[r2SCAN+rVV10//rev-vdW-DF2] reaction CH2C(C)CH2* → CH2C(C)CH* + H* on Al-terminated RuAl(100) precovered with 1.9 tmm per nm², 1.07 nm² cell, tmm: trimethylenemethane (remark: the same calculation in rev-vdW-DF2 missed its lab check on clean surfaces' barriers): transition-state energy relative to the separately adsorbed products = 0.38 eV
[r2SCAN+rVV10//rev-vdW-DF2] the reaction H2O* + F* → HF* + OH* on Rh(111) precovered with 11.9 F per nm², 1.01 nm² cell (remark: the same calculation in rev-vdW-DF2 missed its lab check on clean surfaces' barriers; an adsorbed state may be short-lived; the barrier may be too low, as DFT didn't follow the whole path; the slab's lower magnetic state isn't used): transition-state energy relative to the separately adsorbed products = 1.11 eV
[r2SCAN+rVV10//rev-vdW-DF2] H2O* → OH* + H* on Si-terminated PtSi(011) (b < a < c) with 15.8 Si nm⁻² preadsorbed, in-plane cell area 1.58 nm² (remark: the same calculation in rev-vdW-DF2 missed its lab check on clean surfaces' barriers; the surface itself rearranges; the layer rearranges into a lower form than its reference; an adsorbed state may be short-lived; the search may have missed a lower arrangement of the layer): transition-state energy relative to the separately adsorbed products = 1.76 eV
[r2SCAN+rVV10//rev-vdW-DF2] the reaction H2* → 2 H* on Al/Sc-terminated Al3Sc(111) precovered with 16.4 Al per nm², 1.16 nm² cell (remark: the same calculation in rev-vdW-DF2 missed its lab check on clean surfaces' barriers; the surface itself rearranges): transition-state energy relative to the separately adsorbed products = 1.15 eV
[r2SCAN+rVV10//rev-vdW-DF2] NiCl2* → NiCl* + Cl* on Al-precovered Al/Ni-terminated NiAl(110) (12.8 Al/nm²), in-plane cell area 0.94 nm² (remark: the same calculation in rev-vdW-DF2 missed its lab check on clean surfaces' barriers; the surface itself rearranges): transition-state energy relative to the separately adsorbed products = 0.44 eV
[RPBE//rev-vdW-DF2] bond-breaking step HCHO* → HCO* + hydrogen adatom on ruthenium (0001) with a preadsorbed C2H5 density of 5.9 nm⁻², in-plane cell area 1.02 nm² (remark: the layer rearranges into a higher form than its reference, and a lower one may exist; an adsorbed state may be short-lived): transition-state energy relative to the separately adsorbed products = 0.57 eV
[optB88-vdW//rev-vdW-DF2] surface reaction SiH2I2* → SiH2I* + I* over CoSi(100) (Co/Si termination) at an iPr-dad coverage of 0.6 per nm², 1.56 nm² cell, iPr-dad: 1,4-diisopropyl-1,4-diazabutadiene (remark: the same calculation in rev-vdW-DF2 missed its lab check on clean surfaces' barriers): transition-state energy relative to the separately adsorbed products = 0.75 eV, transition-state level on the energy profile, with the gas-phase reactant as zero = -2.40 eV
[rev-vdW-DF2] dissociation step H2(a) → 2 H(a) over Mo(321) with an adlayer of 1.8 C6H6 per nm², in-plane cell area 1.67 nm² (remark: this method missed its lab check on clean surfaces' barriers): transition-state energy relative to the separately adsorbed products = 1.16 eV, transition-state level on the energy profile, with the gas-phase reactant as zero = -0.31 eV
[rev-vdW-DF2] reaction AlH(CH3)2* → AlH(CH3)* + CH3* on Al/Ir-terminated IrAl(110) precovered with 9.8 F per nm², in-plane cell area 1.02 nm² (remark: this method missed its lab check on clean surfaces' barriers; the surface itself rearranges; the layer rearranges into a higher form than its reference, and a lower one may exist; an adsorbed state may be short-lived; the layer has a lower arrangement that the search missed; the saddle has no imaginary mode on a rigid slab; the search may have missed a lower arrangement of the layer; may include a further rebuilding of the surface): transition-state energy relative to the separately adsorbed products = 0.63 eV
[rev-vdW-DF2] dissociation of adsorbed Si3H8 into adsorbed SiH3SiHSiH3 and adsorbed H on the Si-terminated (011) surface of IrSi (b < a < c setting) precovered with 8.9 Cl per nm², in-plane cell area 1.57 nm² (remark: this method missed its lab check on clean surfaces' barriers; the layer rearranges into a higher form than its reference, and a lower one may exist): transition-state energy relative to the separately adsorbed products = 1.49 eV
[r2SCAN+rVV10//rev-vdW-DF2] the reaction Si2H6* → SiH3SiH2* + H* on Ru/Si-terminated CsCl-type RuSi(110) precovered with 6.2 CO per nm², 0.97 nm² cell (remark: the same calculation in rev-vdW-DF2 missed its lab check on clean surfaces' barriers; the saddle has no imaginary mode on a rigid slab): transition-state energy relative to the separately adsorbed products = 1.13 eV
[RPBE//rev-vdW-DF2] the reaction SiHCl3* → SiHCl2* + Cl* on Si-terminated Mo3Si(110) precovered with 3.0 CO per nm², 1.35 nm² cell (remark: DFT didn't follow the whole path): transition-state energy relative to the separately adsorbed products = 0.96 eV